First-principles data

| Formula | Symmetry | Case | Functional | Remark | Result |
|---|---|---|---|---|---|
| ScNi4P3 | Amm2 | - | r²SCAN | - | net magnetic moment μ 0.00 μ_B/atom |
| S4SeSr5 | I4/mmm, no. 139 | - | HSE06 | - | calculated electronic band gap 3.30 eV |
| dihafnium nitride (Hf2N) | Pnnm, no. 58 | nonmagnetic calculation | r²SCAN | - | mean atomic volume 15.3 Å³ per atom |
| chromium tantalum molybdenum oxide (Cr15Ta16MoO88) | R3m, no. 160 | - | r2SCAN+rVV10 | - | density 5.09 g/cm3; decomposition energy ΔEd (compound minus competing phases) 1 meV atom⁻¹; cohesive energy per atom 6.11 eV atom⁻¹ |
| lead scandium indium oxide (Pb8ScIn15O40) | Cm, no. 8 | - | r²SCAN | - | ΔHf -1.55 eV atom⁻¹ |
| Al2CTe | Pna2_1, no. 33 | - | r²SCAN | - | density 4.31 g/cm3; decomposition energy ΔEd (compound minus competing phases) 71 meV atom⁻¹; cohesive energy per atom 4.56 eV atom⁻¹ |
| Al2GeMgN4 | Pmn2_1, no. 31 | - | derived from HSE06, and from the study of doping limits (r2SCAN+rVV10, against HSE06's band edges) | - | energy span from the hole-doping limit to the electron-doping limit 1.20 eV |
| Ni-Ir compound NiIr4 | I4/m, no. 87 | - | r²SCAN | - | ΔHf 0.01 eV atom⁻¹ |
| AlO6SbSr2 | I4/m, no. 87 | - | HSE06 | - | calculated direct band gap 4.16 eV; bandgap calculated with spin–orbit coupling (SOC) 4.16 eV |
| strontium scandium oxide (Sr3Sc2O6) | I4/mmm, no. 139 | - | r2SCAN+rVV10, averaged at 300 K | - | avg. mh* 1.33 mₑ |
| tin tungsten oxide (Sn7WO16) | C2, no. 5 | - | r2SCANh | the magnetic order is undecided | net magnetic moment μ 0.00 μ_B/atom |
| Li-Ni-Cu compound LiNiCu2 | Cmmm, no. 65 | - | r²SCAN | - | ΔHf 0.00 eV atom⁻¹ |
| MgSnP2 | I-42d | interstitial H | the study of a defect (r2SCAN, against HSE06's band edges) | - | mid-gap defect formation energy in the most favourable chemical-potential limit 1.40 eV |
| BCuHg2Se4 | I-4, no. 82 | H interstitial (H_i) | r2SCAN, against HSE06's band edges | - | donor energy level below the bottom of the conduction band 0.03 eV; min(ET − EV, EC − ET) for the deepest defect level 0.03 eV; acceptor ionization energy 0.68 eV; defect formation energy of interstitial hydrogen in the +1 charge state for EF at the top of the valence band 0.85 eV |
| double perovskite Ba2LuO6Sb (100) surface | - | - | band alignment in G0W0 (on r2SCAN's bands) | from the mean of two faces 1.5 eV apart | IP (G0W0, most stable surface) 6.37 eV; E_vac − E_CBM (G_0W_0) 0.30 eV |
| lead tin tungsten telluride (Pb4Sn11WTe16) | I4/mmm, no. 139 | - | r2SCAN+rVV10 | the magnetic order is undecided | net magnetic moment μ 0.12 μ_B/atom |
| zirconium gallium nitride (Zr4GaN2) | Cmcm, no. 63 | (130) facet | the study of adsorption in HSE06+D4 (starting from r2SCAN's structures) | - | HSE06-D4 Ead of H -1.63 eV; HSE06-D4 Ead of N -2.62 eV; HSE06-D4 adsorption energy of H relative to that of N 0.99 eV |
| SbScTe3 (001) surface | P2_1/m, no. 11 | - | r2SCAN+rVV10 | - | ionization potential (IP) 5.23 eV |
| barium tin oxide (Ba4Sn2O) | P2_1/m, no. 11 | - | r²SCAN | - | density 4.83 g/cm3; decomposition energy ΔEd (compound minus competing phases) 90 meV atom⁻¹; cohesive energy per atom 3.81 eV atom⁻¹; DOS at the Fermi level 0.13 per eV per atom |
| BaCoLa8O26Si6 | P3, no. 143 | Br interstitial (Br_i) | r2SCAN+U | with the framework broken | E_bind (single Br interstitial) -1.79 eV |
| PdCd8Zn7Sn16Sb32 | P-4 | - | r2SCAN+rVV10 | - | density 5.77 g/cm3; decomposition energy ΔEd (compound minus competing phases) 25 meV atom⁻¹; cohesive energy per atom 2.74 eV atom⁻¹; DOS at the Fermi level 0.19 per eV per atom |
| aluminum titanium vanadium nitride (AlTi2V2N3) | P6_3/mmc, no. 194 | - | r2SCAN+rVV10 | - | mean atomic volume 10.7 Å³ per atom |
| zinc aluminum sulfide (ZnAl2S4) | I-4, no. 82 | neutral Zn-site vacancy (V_Zn) | r²SCAN | - | vacancy-induced Δμ_tot 2 μB |
| Bi5Al2O12 | C2/m | - | r²SCAN | - | calculated electronic band gap 0.00 eV |